Calculated properties

monoclinic LaAs3S6 (space group P2_1/m, No. 11); r2SCAN+rVV10; dNN(As–S) 2.25 angstrom; dNN(La–S) 2.89 angstrom
orthorhombic CaLa2Se4 (space group Cmcm, No. 63); r2SCAN+rVV10 shifted to the HSE06 gap; calculated offset of the absorption onset above the band gap 0.60 eV; photon energy hν at the 10 per micron onset of direct absorption 2.95 eV; α at 589 nm (direct transitions only) 0.00 per μm; photovoltaic efficiency limit of a 0.5 μm film from direct optical transitions 9.6 %
trigonal ScCrNbO6 (space group P-31c, No. 163); r2SCAN+U; absolute value of the nuclear quadrupole coupling constant of chromium 32.3 MHz; max. NQR freq. (Cr) 16.2 MHz; EFG tensor eigenvalue Vzz for Nb 5.71 ×10²¹ V/m²; ηQ(Nb) 0.00; absolute value of the nuclear quadrupole coupling constant of niobium 44.2 MHz; max. NQR freq. (Nb) 7.37 MHz
triclinic C18H20N2S2 (space group P-1, No. 2); HSE; calculated E_gap 3.55 eV
Cs4US5 (space group I4); HSE; calculated direct band gap 2.31 eV; calculated band gap with SOC 1.83 eV; calculated SOC-corrected minimum direct gap 1.91 eV
tetragonal Sc4NiAg3 (space group P4/mmm, No. 123); r²SCAN; cell volume per atom 18.8 Å³/atom
orthorhombic TlPuTeO6 (space group Ima2, No. 46); r2SCAN+U; ΔHf -1.83 eV/atom
tetragonal Y2Ge3 (space group P4/mbm, No. 127); r²SCAN; Drude plasma frequency 3.55 eV; root-mean-square Fermi velocity 5.51 ×10⁵ m/s; bulk resistivity × electron mean free path 24.0 ×10⁻¹⁶ Ω m²; smallest principal plasma frequency 2.79 eV; maximum Drude plasma frequency 3.87 eV; best-axis ρλ 22.3 ×10⁻¹⁶ Ω m²
CaRhGa3 (space group I4mm); r²SCAN; EFG tensor eigenvalue Vzz for Ca 2.11 ×10²¹ V/m²; ηQ(Ca) 0.00; absolute value of the nuclear quadrupole coupling constant of calcium 2.08 MHz; max. NQR freq. (Ca) 0.446 MHz
monoclinic In2SiSeS2 (space group C2/m, No. 12); HSE; calculated direct band gap 1.39 eV; calculated band gap with SOC 1.36 eV
orthorhombic Ba2NiF6 (space group Cmce, No. 64); HSE; calculated E_gap 4.68 eV
PdBi (space group Cmc21); r²SCAN; Pd 4d electron count per atom (filled states) 9.4; Pd 4d-band center vs. EF (occupied states) -3.01 eV; Bi 6s electron count per atom (filled states) 1.9; Bi 6s-band center vs. EF (occupied states) -10.94 eV; Bi 6p electron count per atom (filled states) 3.0; Bi 6p-band center vs. EF (occupied states) -3.46 eV
orthorhombic NiBrCl (space group Pmn2_1, No. 31); r2SCAN+U+rVV10; electron mass parallel to the a-axis 2.5 m_e; electron effective mass along b 3.7 m_e
triclinic C24H16N8O12 (space group P-1, No. 2); r2SCAN+rVV10; N 2p electron count per atom (filled states) 2.6; occupied N 2p band center relative to the valence band maximum -5.91 eV
orthorhombic SrPtAl (space group Pbcm, No. 57); r²SCAN; absorption cross section per particle volume (C_abs/V) for a small sphere immersed in water, 400 to 700 nm 16 μm²/μm³; absorption cross section per particle volume (C_abs/V) for a small sphere immersed in water, 700 to 1350 nm 6.4 μm²/μm³
orthorhombic Pb4Pt2Sb2O13 (space group Imm2, No. 44); r²SCAN; ΔHf -1.25 eV/atom